First-principles data

Calculations on Sn on C's site next to interstitial C in C [Fd-3m] (charge +1, Cs symmetry) with PBEsol at r2SCAN's lattice (remark: the defect has a further local mode, which wasn't calculated) yield a mean distance from C to 2 C neighbours (for the defect's C) of 1.332 Å.